First-principles data

DD-PBE0 on HSE06 geometries gives a defect pair of interstitial O and Si at the Hf position in ferroelectric orthorhombic hafnium dioxide (charge +1, spin 1/2, about C1 symmetry, nucleus: Hf with 7 O at 2.02 to 2.26 Å, 3.11 Å from the atom with the most spin) (remark: the electron may be partly the host's own; the isotropic part lacks core polarization) an A_iso(¹⁷⁷Hf) of 15.8 MHz and a ¹⁷⁷Hf anisotropic hyperfine parameter b (A∥ = a + 2b) of 4.61 MHz.